formula & case & method & shortest adsorbate-to-substrate O–Rh bond distance [Å] & d(C–H) in the adsorbate [Å] & d(C–O) in the adsorbate [Å] \\
\hline
CH3O adsorbed on Rh(111) precovered with 1.9 (EtCp) per nm² & 1.57 nm² cell & rev-vdW-DF2 & 2.14 & 1.11 & 1.42 \\